DFT results

Crystal  Space group  System  Functional  Remark  Result
zirconium iron silicide Zr2FeSi2  C2/m  C_i^0, 30 atoms per supercell, pure elements as reference  r2SCAN+rVV10  -  defect formation energy 0.85 eV
Cu2AsO4  I41/amd  P substituting for As, 1 in 4  r2SCAN meta-GGA  -  lattice constant a 5.568 Å; lattice constant c 10.14 Å; mean distance from the doped site to its 4 nearest neighbours 1.550 Å; change in volume per atom -1.145 %
YBr3  -  neutral Br-on-Y antisite in a sheet, 32-atom cell  r2SCAN meta-GGA  -  calculated widest gap near the Fermi level 3.026 eV; calculated gap between filled and empty levels 0.191 eV
intermetallic Cu14InGa  P4/mmm  V_Cu^0 (site 3 of 5), 32 atoms per supercell, pure elements as reference  r2SCAN meta-GGA  -  defect formation energy 0.46 eV
SnTeS4  P2/m  -  HSE06+D3  -  mean spacing of the layers 6.080 Å
titanium aluminum carbide Ti2AlC  R3m  (11-20) facet, thickness t = 7.6 Å  DFT (PBEsol)  -  surface energy 2.64 J/m2
M-gadolinium niobate  -  Ti_Gd, 1 in every 4 substituted  r2SCAN meta-GGA  doubtful: it includes the strain energy of another functional's geometry  substitution energy 3.38 eV
intermetallic Mg3Cu8Zn  Cm  Ag_Cu (site 3 of 4), 1 in every 24 substituted  r2SCAN meta-GGA  -  lattice constant a 8.489 Å; lattice constant b 4.918 Å; lattice constant c 8.479 Å; mean distance from the doped site to its 6 nearest neighbours 2.556 Å; change in volume per atom 1.546 %
Sc3As2S  Immm  -  DFT-LDA  doubtful: it includes the strain energy of another functional's geometry  energy of formation -1.74 eV/atom
intermetallic Ca4Pd2Au  R-3m  V_Pd^0, 28-atom supercell  OFR2  -  density of states within about 0.4 eV of the Fermi level 0.546 states/eV per atom
SnPbK2GeSe4  Cm  -  HSE06 hybrid DFT  -  energy of formation -0.73 eV/atom
manganese aluminum silicide MnAlSi  Pnma  (010) facet, thickness t = 6.0 Å  DFT (PBEsol)  -  mean distance to the nearest neighbour 2.448 Å; distance between the film's outermost nuclei 4.805 Å; shortest distance between two atoms 2.422 Å